{"compound": "N-Ga3 dangling bond near the polar Al0.25Ga0.75N/SiO2 interfaces", "system": "1.0 Å into the Al0.25Ga0.75N from interface 2, the N face, (000-1), of Al0.25Ga0.75N against SiO2, total charge 0, reaction: N-H + H′2 → N-H′ + HH′", "method": "RPBE", "remark": "one path at one site in one model; not checked against measurements", "ETS − EIS [eV]": 3.52, "Ea,rev [eV]": 3.52, "energy change of the reaction (products minus reactants) [eV]": 0.00}
{"compound": "regular C-C bond near the SiO2/4H-SiC interface (polar faces, model 4)", "system": "1.1 Å into the 4H-SiC from interface 1, the Si face, (0001), of 4H-SiC against SiO2, total charge 0, reaction: C-C + H2O → C-OH + H-C", "method": "RPBE", "remark": "one path at one site in one model; not checked against measurements", "ETS − EIS [eV]": 3.24, "Ea,rev [eV]": 1.87, "energy change of the reaction (products minus reactants) [eV]": 1.37}
{"compound": "vacant oxygen site near the boundary between amorphous SiO2 and the (-201) face of β-phase Ga2O3", "system": "5.1 Å into the amorphous SiO2 from interface 1, total charge 0, reaction: Si-Si + H2 → Si-H + H-Si", "method": "r2SCAN", "remark": "one path at one site in one model; the reactants have a lower arrangement; not checked against measurements", "ETS − EIS [eV]": 1.74, "energy change of the reaction (products minus reactants) [eV]": -0.80}
{"compound": "near-interface Si dangling bond with three O neighbours in SiO2/Si(001) (model 2)", "system": "2.6 Å into the amorphous SiO2 from interface 1, total charge 0, reaction: Si-F + H2O → Si-OH + HF", "method": "RPBE", "remark": "one path at one site in one model; not checked against measurements", "ETS − EIS [eV]": 1.91, "Ea,rev [eV]": 0.76, "energy change of the reaction (products minus reactants) [eV]": 1.16}
{"compound": "unsaturated bond on a Ga atom bonded to three As atoms, close to the interface of Al2O3 on In0.5Ga0.5As(110)", "system": "1.2 Å into the In0.5Ga0.5As from interface 1, the upper (110) face of In0.5Ga0.5As against Al2O3, total charge +1, reaction: Ga-H + H in a bond of the channel → bare Ga + H2", "method": "r2SCAN", "remark": "one path at one site in one model; the bonds that change differ from those named; the reactants have a lower arrangement; not checked against measurements", "ETS − EIS [eV]": 0.72, "energy change of the reaction (products minus reactants) [eV]": -0.51}
{"compound": "Hf2=O• dangling bond near the a-HfO2/1L MoS2 interface", "system": "1.5 Å into the amorphous HfO2 from interface 2, total charge 0, reaction: O-H + H′2 → O-H′ + HH′", "method": "HSE06+D3(BJ)", "remark": "one path at one site in one model; may include a change elsewhere in the stack; not checked against measurements", "ETS − EIS [eV]": 1.92, "Ea,rev [eV]": 1.64, "energy change of the reaction (products minus reactants) [eV]": 0.28}
{"compound": "unsaturated bond on a Ga atom bonded to three N atoms, close to the interface of HfO2 on GaN(0001)", "system": "0.7 Å into the GaN from interface 1, the Ga face, (0001), of GaN against HfO2, total charge 0, reaction: Ga-H → bare Ga + H on a nearby anion", "method": "HSE06", "remark": "one path at one site in one model; not checked against measurements", "ETS − EIS [eV]": 2.19}
{"compound": "regular Si-O bond near the interface of SiO2 on relaxed Si0.25Ge0.75(001)", "system": "0.4 Å into the Si0.25Ge0.75 from interface 1, total charge 0, reaction: Si-O + H2 → Si-H + H-O", "method": "HSE06", "remark": "one path at one site in one model; not checked against measurements", "ETS − EIS [eV]": 2.15}
{"compound": "O vacancy close to the SiO2/GaN interface for the two polar orientations of GaN", "system": "6.1 Å into the amorphous SiO2 from interface 1, the Ga face, (0001), of GaN against SiO2, total charge 0, reaction: Si-Si + a free H atom → Si• + H-Si, or a bridge of H", "method": "r2SCAN+rVV10", "remark": "one path at one site in one model; the start was held apart, and is no minimum; a doubtful saddle; no saddle lies above both ends; not checked against measurements", "ETS − EIS [eV]": 0.00}
{"compound": "dangling bond of Ge3≡Ge• type near the Ge(001)/GeO2 interface", "system": "1.5 Å into the Ge from interface 2, total charge 0, reaction: Ge-H + H2O → Ge-OH + H2", "method": "HSE06", "remark": "one path at one site in one model; not checked against measurements", "ETS − EIS [eV]": 1.93}
{"compound": "N dangling bond (backed by three Ga) near the interface of Al2O3 on GaN(0001)", "system": "1.0 Å into the GaN from interface 2, the N face, (000-1), of GaN against Al2O3, total charge 0, reaction: N-H + H′2 → N-H′ + HH′", "method": "RPBE", "remark": "one path at one site in one model; not checked against measurements", "ETS − EIS [eV]": 2.93, "Ea,rev [eV]": 2.93, "energy change of the reaction (products minus reactants) [eV]": 0.00}
{"compound": "regular Al-O bond near the interface of Al2O3 on Ge(001)", "system": "0.9 Å into the amorphous Al2O3 from interface 1, the upper (001) face of Ge against Al2O3, total charge 0, reaction: Al-O + H2O → Al-OH + H-O", "method": "HISS", "remark": "one path at one site in one model; an end point may not be fully relaxed; more than one step, with one saddle converged; the path dips below its start; not checked against measurements", "ETS − EIS [eV]": 0.41}
{"compound": "intact O site in the near-interface region of HfO2 on Si(001)", "system": "0.0 Å into the Si from interface 1, the upper (001) face of Si against HfO2, total charge +1, reaction: H in a bond of the channel → H on the interface's O", "method": "HSE06", "remark": "one path at one site in one model; an end point may not be fully relaxed; the path dips below its start; not checked against measurements", "ETS − EIS [eV]": 1.71}
{"compound": "non-defect Si-O bond near the interface of a-SiO2 covered by a-Al2O3", "system": "0.4 Å into the amorphous Al2O3 from interface 1, total charge 0, reaction: Si-O + H2 → Si-H + H-O", "method": "HSE06", "remark": "one path at one site in one model; more than one step, with one saddle converged; not checked against measurements", "ETS − EIS [eV]": 2.96, "Ea,rev [eV]": 2.24}
{"compound": "non-defect Si-O bond near the interface of a-SiO2 covered by a-HfO2", "system": "1.3 Å into the amorphous SiO2 from interface 1, total charge 0, reaction: among the atoms of Si-O + NH3, a step that breaks Hf-O, Hf-O, Si-O, Si-N and N-H and forms Si-N and O-H", "method": "r2SCAN+rVV10", "remark": "one path at one site in one model; a more direct path may be much lower; may include a change elsewhere in the stack; not checked against measurements", "ETS − EIS [eV]": 1.52, "Ea,rev [eV]": 1.02}
{"compound": "near-interface V_O, amorphous SiO2 on 1L MoS2", "system": "2.5 Å into the amorphous SiO2 from interface 1, total charge 0, reaction: Si-Si + HCl → Si-Cl + H-Si", "method": "HSE06+D3(BJ)", "remark": "one path at one site in one model; not checked against measurements", "ETS − EIS [eV]": 0.96, "Ea,rev [eV]": 2.98, "energy change of the reaction (products minus reactants) [eV]": -2.02}
{"compound": "C_3≡C• dangling bond near the interface of SiO2 on diamond(111)", "system": "0.7 Å into the diamond from interface 1, total charge 0, reaction: C• + H2O → C-OH + H", "method": "HISS", "remark": "one path at one site in one model; not checked against measurements", "ETS − EIS [eV]": 3.48, "Ea,rev [eV]": 1.04, "energy change of the reaction (products minus reactants) [eV]": 2.44}
{"compound": "O vacancy near the Al2O3/In-terminated InP(001) interface", "system": "2.5 Å into the amorphous Al2O3 from interface 1, the upper cation-terminated (001) face of InP against Al2O3, total charge +1, reaction: H in the O vacancy → the vacancy + H on a nearby anion", "method": "HSE06", "remark": "one path at one site in one model; not checked against measurements", "ETS − EIS [eV]": 1.64, "Ea,rev [eV]": 0.38, "energy change of the reaction (products minus reactants) [eV]": 1.26}
{"compound": "near-interface Si dangling bond backed by three O, SiO2 on Si0.5Ge0.5(001) strained to Si", "system": "3.6 Å into the amorphous SiO2 from interface 2, total charge 0, reaction: Si-H + H′2 → Si-H′ + HH′", "method": "HSE06", "remark": "one path at one site in one model; an end point may not be fully relaxed; this method missed its lab check", "ETS − EIS [eV]": 2.34, "Ea,rev [eV]": 2.60, "energy change of the reaction (products minus reactants) [eV]": -0.27}
{"compound": "interfacial Ge dangling bond (Si₂Ge back-bonds) at SiO2 on unstrained Si0.75Ge0.25(001)", "system": "1.4 Å into the Si0.75Ge0.25 from interface 1, total charge 0, reaction: Ge• + H2O → Ge-OH + H", "method": "HISS", "remark": "one path at one site in one model; the bonds that change differ from those named; the released atom ends up bonded, not free; more than one step, with one saddle converged; not checked against measurements", "ETS − EIS [eV]": 1.97}
{"compound": "near-interface V_O, amorphous Al2O3 on 1L MoS2", "system": "1.5 Å into the amorphous Al2O3 from interface 1, total charge +2, reaction: H in the O vacancy + H on a nearby anion → the vacancy + H2", "method": "r2SCAN+rVV10", "remark": "one path at one site in one model; may include a change elsewhere in the stack; not checked against measurements", "ETS − EIS [eV]": 1.43}
{"compound": "dangling bond of Si3≡Si• type near the Si(001)/HfSiO4 interface", "system": "0.6 Å into the Si from interface 1, the upper (001) face of Si against HfSiO4, total charge 0, reaction: among the atoms of Si• + HCl, a step that breaks Cl-H and forms Si-H", "method": "r2SCAN", "remark": "one path at one site in one model; a more direct path may be much lower; not checked against measurements", "ETS − EIS [eV]": 0.08}
{"compound": "normal As-As bond close to the interface between Al2O3 and the As-terminated GaAs(001) surface", "system": "1.5 Å into the GaAs from interface 2, the lower As-terminated (001) face of GaAs against Al2O3, total charge 0, reaction: among the atoms of As-As + H2, a step that breaks As-As, As-H, As-H, O-Al and Al-H and forms As-H, As-H and As-H", "method": "r2SCAN", "remark": "one path at one site in one model; a more direct path may be much lower; more than one step, with one saddle converged; not checked against measurements", "ETS − EIS [eV]": 0.88, "Ea,rev [eV]": 1.21}
{"compound": "dangling bond of Ge3≡Ge• type near the Ge(001)/SiO2 interface", "system": "1.1 Å into the Ge from interface 2, total charge +1, reaction: Ge-H → bare Ge + H in a nearby bond", "method": "HSE06", "remark": "one path at one site in one model; a carrier stays in the bands, so the reacting atoms have another charge; not checked against measurements", "ETS − EIS [eV]": 1.96}
{"compound": "near-interface Si dangling bond (back bonds: 2 N, 1 O) in Si2N2O on Si(001)", "system": "3.4 Å into the amorphous Si2N2O from interface 2, total charge 0, reaction: Si• + HF → Si-F + H", "method": "HSE06", "remark": "one path at one site in one model; the released atom ends up bonded, not free; an end point may not be fully relaxed; more than one step, with one saddle converged; the path dips below its start; the reactants have a lower arrangement; not checked against measurements", "ETS − EIS [eV]": 1.16}
{"compound": "near-interfacial O vacancy in the am-Al2O3/SnO(001) heterostructure", "system": "7.6 Å into the SnO from interface 1, total charge 0, reaction: the O vacancy + H2 → 2 H on its cations", "method": "HSE06+D3(BJ)", "remark": "one path at one site in one model; not checked against measurements", "ETS − EIS [eV]": 0.25, "Ea,rev [eV]": 0.99, "energy change of the reaction (products minus reactants) [eV]": -0.73}
{"compound": "an N vacancy near the interface of Si3N4 on the polar faces of Al0.25Ga0.75N", "system": "5.3 Å into the amorphous Si3N4 from interface 2, the N face, (000-1), of Al0.25Ga0.75N against Si3N4, total charge +2, reaction: H in the N vacancy → the vacancy + H on a nearby anion", "method": "HISS", "remark": "one path at one site in one model; a route with other bond changes is lower; not checked against measurements", "ETS − EIS [eV]": 1.85}